Calculated properties

ScInO3 in R-3, rhombohedral, (0001) facet, thickness t = 9.7 Å
functional: LDA
CBM depth below vacuum: 3.98 eV

Mg6SeS2Te3 in P-62m, hexagonal
functional: PBE
remark: doubtful
static relative permittivity: 19.8

MgCdGe2As4 in I-4, tetragonal
functional: PBE
mean atomic volume: 25.9 Å^3/atom

CdZnSe2 in R3m, (11-20) surface, 8.4 Å film
functional: rSCAN
ionisation energy: 6.09 eV

In3P2Sb in I-4m2, tetragonal, (100) facet, thickness t = 4.3 Å
functional: PBEsol
CBM depth below vacuum: 3.72 eV

BeZrB, (11-20) film, about 8 Å thick (on the ordered crystal's own axes), with Ga for the outermost Be
functional: PBEsol
E_vac − EF: 4.50 eV

Mg2ZnO3 in P-1, neutral Mg vacancy (site 1 of 2), 24-atom cell, from the pure elements
functional: PBEsol
E_form: 7.94 eV

Cs2SbCl6 in I41/amd, tetragonal, V_Cs^× defect, 36-atom host supercell
functional: PBEsol
remark: doubtful
total magnetic moment per cell: 0.219 Bohr magnetons
largest single-site spin moment (m_max): 0.023 Bohr magnetons